Calculated properties

According to r2SCAN meta-GGA, tetragonal Cu₄KSe₃ in #123 has a Drude plasma frequency calculated with r2SCAN of 2.26 eV, a r2SCAN resistivity of a square wire of width 8 nm at 300 K of 89.1 micro-ohm cm, a phonon-limited resistivity at 77 K from the Ziman formula (r2SCAN) of 18.40 micro-ohm cm, a temperature coefficient of resistivity (TCR) due to electron-phonon scattering at 300 K, calculated with r2SCAN of 0.34 % per K, a τ_Drude (300 K, r2SCAN) of 11.3 fs and a ratio of the largest to the smallest principal resistivity of 4.56. At the r2SCAN meta-GGA level, orthorhombic Cl₄CuNa₂Rb in #63 shows a calculated bandgap of 2.84 eV. At the HSE06 hybrid DFT level, Sn3OsWO4 in R3m shows a calculated smallest valence-to-conduction band separation at the same k-point of 2.06 eV. According to r2SCAN+rVV10, tetragonal Br₆Pb₂Sn in #139 has a volume of 32.2 Å^3/atom.